Within phonons at Γ and the response to a field (r2SCAN), Cu2GaBSe4 (I-4) is found to have a static dielectric constant used in AMSET of 10.9 and an effective polar phonon energy of 31 meV. monoclinic HfCa2O4(31-2) surface (C2/m) was studied in DFT-r2SCAN, where its specific surface energy equals 0.80 J m⁻². Within DFT-r2SCAN, rhombohedral Sn2Ni2TiSc (R3m) is found to have a modulus of elasticity in shear of 57 GPa and an E of 148 GPa. orthorhombic Sc3BiTe2 (Immm) was studied in r2SCAN with the coupling to phonons, where its linear specific heat coefficient at the r2SCAN level equals 12.86 mJ/(mol K²). Within spin-polarised G0W0 from HSE06, Magnéli phase V4O7 (start: HSE06) is found to have a separation between the conduction band edge and the lowest unoccupied d level in G₀W₀ starting from HSE06 of 0.00 eV. Within optB86b-vdW, monoclinic SnHgCu2Se2S2 (C2) is found to have a magnetic moment per atom of 0.00 μB/atom. Within DFT-r2SCAN, trigonal Zn2MoHf3(02-21) surface (P-3m1) is found to have a workfunction of 3.52 eV. tetragonal CrGaNiO4(111) surface (P4_122) was studied in r2SCAN+U, where its specific surface energy equals 2.00 J m⁻². Y2AsO (Pmmn) was studied in DFT-r2SCAN, where its smallest principal plasma frequency equals 0.26 eV, its ħω_p (largest principal component) equals 3.25 eV, its a-axis plasma frequency equals 2.06 eV, its intraband plasma frequency for b-axis polarisation equals 3.25 eV, its plasma frequency for light polarized along c equals 0.26 eV and its root mean square Fermi velocity equals 3.50 10⁵ m/s. Within DFT-r2SCAN, triclinic Ti4O7 (P-1) is found to have a bulk modulus B of 202 GPa. bcc Fe was studied in r2SCAN, with independent particles, where its k (film, λ = 193 nm) equals 1.54 and its optical constant n of the film at a wavelength of 193 nm equals 0.81. Within DFT-r2SCAN, tetragonal In2Ba4Te2Se5 (P4/mbm) is found to have an E_form of -1.72 eV per atom. Er2CuGe4O12 (P-1) was studied in DFT-r2SCAN, where its crystallographic density D_x equals 5.93 g/cm³ and its energy relative to competing phases equals 29 meV atom⁻¹. Within DFT-r2SCAN, Dy2NiAs2 (P63/mmc) is found to have a crystallographic density D_x of 8.67 g/cm³, an energy relative to competing phases of 27 meV atom⁻¹ and a total density of states (TDOS) at E_F of 0.23 per eV per atom. Within optB86b-vdW, monoclinic PtNb2Te6 (C2/m) is found to have a crystallographic density D_x of 8.05 g/cm³, an energy relative to competing phases of 30 meV atom⁻¹ and a total density of states (TDOS) at E_F of 0.47 per eV per atom. Within TASK, cubic BeCd3Se4 (P-43m) is found to have a theoretical E_g,dir^TASK − E_g,fund^TASK of 0.00 eV. Within DFT-r2SCAN, orthorhombic ZnPt3B (Cmcm) is found to have a crystallographic density D_x of 15.96 g/cm³, an energy relative to competing phases of 85 meV atom⁻¹, an E_coh of 5.28 eV per atom and a total density of states (TDOS) at E_F of 0.28 per eV per atom. Nb2MoOs (Fm-3m) was studied in DFT-r2SCAN, where its modulus of elasticity in shear equals 122 GPa and its E equals 317 GPa. orthorhombic NiCoSi(013) surface (Pnma) was studied in DFT-r2SCAN, where its workfunction equals 5.01 eV. cubic PaN (Fm-3m) was studied in DFT-r2SCAN, where its cell volume per atom equals 15.1 Å³ per atom. Within r2SCAN+rVV10, the (011) surface of BaY2ZnO5 (Pnma) is found to have a specific surface energy of 1.28 J m⁻². monoclinic Sn2Zn2SbAs3 (C2) (temperature: 300, mass of: Zn, mass: 9.0) was studied in Boltzmann equation in r2SCAN+rVV10, with Zn's mass set to 9, where its orientation-averaged phonon thermal conductivity at 300 K from the Boltzmann transport equation using r²SCAN and a modified mass for one element equals 14.93 W/(m·K), its largest principal value of the r2SCAN BTE lattice thermal conductivity tensor at 300 K with the mass of one element artificially altered equals 16.21 W/(m·K), its κ_lat along the lowest-conductivity axis (T = 300 K, BTE, r²SCAN, mass of one atomic species changed) equals 14.27 W/(m·K), its lattice thermal conductivity anisotropy κ_max/κ_min at 300 K with one element's mass changed (BTE, r2SCAN) equals 1.14, its orientationally averaged lattice thermal conductivity κ_l at 300 K with monoisotopic elements and mass substitution on one species (Peierls–Boltzmann equation, r2SCAN) equals 15.45 W/(m·K) and its mean phonon Γ/ω at 300 K (r2SCAN BTE, atomic mass of one species altered) equals 0.54 %. Within HSE06 with spin-orbit coupling where it matters, over all directions, tetragonal ZnLi2SiTe4 (I-42m) (carriers: electrons) is found to have an electron effective mass m* of 0.29 m_e. Within DFT-r2SCAN, Sr2Zn2As3 (C2/m) is found to have a theoretical energy band gap of 0.34 eV. Within DFT-r2SCAN, cubic NiSr2Ba6(331) surface (Fm-3m) is found to have a workfunction of 2.37 eV. trigonal Ta2Zn4O9 (P-3c1) was studied in DFT-r2SCAN, where its cell volume per atom equals 10.9 Å³ per atom. orthorhombic Cr2SiO4(111) surface (Fddd) was studied in DFT-r2SCAN, where its specific surface energy equals 0.84 J m⁻². Within strained cells' stresses (r2SCAN), BaSiP2 (I-42d) (temperature: 600, bands: hse06, carriers: holes, doping: 19) is found to have an AMSET input longitudinal modulus of 100 GPa. Within DFT-r2SCAN, tetragonal AlZn2CuSe4 (I-4) is found to have an E_form of -0.80 eV per atom. Measurements on ZrB (face-centred cubic, Fm-3m) find a superconducting temperature of 3.3 K. Within isotropic Eliashberg theory in PBEsol, ZrB (R-3m) is found to have a T_c (isotropic Migdal–Eliashberg) of 0.0 K. monoclinic Co2Ho3Ge4 (C2/m) was studied in DFT-r2SCAN (remark: 4f moments left out), where its magnetic moment per atom equals 0.00 μB/atom. orthorhombic Ga4PdRu3 (Pmmm) was studied in r2SCAN+rVV10, where its theoretical energy band gap equals 0.00 eV.